β-O7Si2Y2; r2SCAN0; formation energy: -3.58 eV/atom
Ca7O48PbPt24 (Cmmm, no. 65); r2SCAN meta-GGA; formation energy: -1.18 eV/atom